Calculated properties

According to PBE, Cr4Ga13Si4 (space group F-43m) has a volume per atom of 15.9 Å³/atom.